Computed values

Eu3In2P4 [Pnnm] by rVV10 => Eu spin moment 6.71 μ_B